Calculated properties

PBEsol ΔSCF on HSE06 geometries run on 4H-SiC(11-20)/SiO2 interface structure, Si atom (bonded to 1 O at 1.82 Å and 3 C at 1.85 to 1.86 Å; 1.9 Å from the defect's centre; 2.3 Å into the 4H-SiC from the interface) at a C vacancy (charge 0; 2.2 Å into the 4H-SiC from the interface) in a stack (remark: atoms' shifts narrowly missed their lab check; one small model of the interface; atoms move off their sites; the frozen core made Si's shifts 12% too large in test molecules) finished: Si 2p XPS chemical shift from the mean binding energy in the defect-free 4H-SiC interior = 0.98 eV, Si 2p initial-state shift with respect to the average binding energy in the interior of the 4H-SiC without the defect = 0.85 eV, total minus initial-state Si 2p core-level shift, both referenced to the mean line inside defect-free 4H-SiC = 0.13 eV
r2SCAN run on am-Ga2O3, O atom (bonded to 3 Ga; 3.89 Å from the defect) at an O vacancy holding one H (charge +1; as H on metal; the missing O was bonded to 3 Ga; nearest metals Ga at 1.8 Å, Ga at 2.1 Å, Ga at 2.4 Å, Ga at 3.2 Å and Ga at 3.5 Å) (remark: not checked against measurements; a learned potential made the glass; without the cell's charged background, about 0.2 eV higher per unit of positive charge; with the core hole its sign may differ) finished: initial-state O 1s core-level shift (CLS) from the mean O binding energy in the defect-free film = -0.03 eV, initial-state ΔBE(O 1s) vs. the same atom without the defect = 0.06 eV
DD-PBE0 on HSE06 geometries run on ZrHfO4 (No. 7), W–Y defect pair (WHf–YHf), polar orthorhombic phase, Hf and Zr in alternate (001) planes, charge -1, spin 1, about C1 symmetry, nucleus: Zr with 7 O at 2.04 to 2.31 Å, 3.43 Å from the atom with the most spin (remark: not checked against measurements) finished: e²qQ/h (⁹¹Zr) = -19.5 MHz
HSE06 run on trigonal Te (No. 152), substitutional C dopant (CTe), chemical potentials referenced to the elemental phases (remark: an unsure finite-size correction; not checked against measurements) finished: most stable charge state with the Fermi level at midgap = -1 e
r2SCAN+rVV10 run on clean CoSi2(111) surface with Si–Co–Si trilayer termination, Cl atom (bonded to Mo, and to Si and Co of the surface; one of 2 alike) of intact adsorbed MoCl5, adsorbed at a surface density of 0.91 × 10¹⁴ per cm² (remark: at best metastable, as a reacted form is lower) finished: d_Cl-Mo = 2.53 Å, d(Cl–Si_surf) = 2.41 Å, d(Cl–Co_surf) = 2.44 Å, height z (z = 0 at the top heavy atom of the adsorbate-free surface) = 1.8 Å
r2SCAN+rVV10 run on clean (111) surface of copper, surface Cu atom (bonded to 9 Cu, and to N of the adsorbate; 0.2 Å above the adsorbate-free surface's top heavy atom; one of 2 alike) beside intact adsorbed Sn(NMe2)4, adsorbed at a surface density of 0.67 × 10¹⁴ per cm² (remark: partly dissociated, with a bond stretched by over 18%; at best metastable, as a reacted form is lower) finished: lower end of the Cu–Cu bond-length range = 2.51 Å, longest Cu–Cu bond length = 2.66 Å, Cu–N bond length to the adsorbate = 2.01 Å
r2SCAN run on Hf at the coincidence interface of Mo(110) with bcc Ta(110), one solute atom per 0.63 nm², matched at 9:8 surface cells, rotated by 19.5°, Ta strained by 1.1% and 1.1% (remark: not checked against measurements; an idealized interface, with no sites tried inside the Ta; an atom of the conductor has entered the other material) finished: FS segregation energy on the Ta side of the fracture (reference: substitutional solute in bulk Mo, negative = bound) = 1.14 eV
r2SCAN with half a core hole run on amorphous phase of In-Ga-Zn-O with 2:1:2 cation stoichiometry, O atom (neighbours Ga at 1.83 Å (which has 4 O), Zn at 1.98 Å (4 O), In at 2.25 Å (5 O)), pristine structure from quench run 7, 1 eV line broadening, absolute energy scale set by the measured peak of ZnO (remark: such values missed their lab check; a learned potential made the glass) finished: O K-edge absorption threshold (taken at a cross-section of 0.25 Mb) = 531.54 eV, absorption-weighted mean photon energy ⟨E⟩ at the O K edge from 528 to 548 eV = 538.30 eV, energy position of peak 1 of 3 in the O K-edge X-ray absorption near-edge structure = 533.5 eV, O K-edge XAS peak position (peak 2 of 3) = 536.6 eV, position of the 3rd of 3 oxygen K-edge X-ray absorption peaks = 540.7 eV
LAK on r2SCAN geometries run on amorphous phase of In-Ga-Zn-O with 4:1:1 cation stoichiometry, In atom (with a share of the trapped electrons; neighbours O at 2.10, 2.16, 2.21 and 2.27 Å; nearest metal Ga at 2.73 Å; 1.8 Å from the defect) at an O vacancy (charge 0; the missing O was bonded to 2 In and 1 Ga; nearest metals Ga at 1.6 Å, In at 1.8 Å, In at 2.5 Å, In at 3.3 Å and In at 3.5 Å) (remark: such values missed their lab check, which had only other elements; a learned potential made the glass) finished: ¹¹⁵In NQCC (C_Q) = 160 MHz, η (EFG) = 0.82
LAK with a full core hole on r2SCAN geometries run on amorphous GaZnO_x (Ga/Zn = 1/2), O atom (neighbours Ga at 1.89 Å (which has 4 O), Zn at 1.99 Å (4 O), Zn at 2.00 Å (4 O), Zn at 2.11 Å (4 O)), pristine structure from quench run 6, 1 eV line broadening, absolute energy scale set by the measured peak of ZnO (remark: such values missed their lab check; a learned potential made the glass) finished: O K-edge absorption threshold (taken at a cross-section of 0.25 Mb) = 532.46 eV, absorption-weighted mean photon energy ⟨E⟩ at the O K edge from 528 to 548 eV = 538.52 eV, energy position of peak 1 of 2 in the O K-edge X-ray absorption near-edge structure = 536.1 eV, O K-edge XAS peak position (peak 2 of 2) = 545.9 eV
harmonic transition-state theory on optB88-vdW//rev-vdW-DF2 run on reaction MoH2(Cp)* → MoH2* + (Cp)* on Mo/Si-terminated tetragonal MoSi2(110) (remark: the same calculation in rev-vdW-DF2 missed its lab check on barriers) finished: log10 of the forward rate constant in s⁻¹ at 200 °C = -4.4, log10 of the forward rate constant in s⁻¹ at 300 °C = -1.2, log10 of the forward rate constant in s⁻¹ at 400 °C = 1.1, log10 k_b (s⁻¹ per site, unit coverages) at 300 °C = 10.3
LAK on r2SCAN geometries run on amorphous phase of In-Ga-Zn-O with 3:2:1 cation stoichiometry, O atom (bonded to 3 In, 1 Ga and 1 Zn; 3.67 Å from the defect) at interstitial H (charge -1; as H on metal; nearest metals In at 1.8 Å, In at 2.2 Å, Zn at 2.8 Å, In at 3.2 Å and Ga at 3.4 Å) (remark: such values missed their lab check; a learned potential made the glass; usually not the lowest form at this charge) finished: ¹⁷O C_Q = -2.60 MHz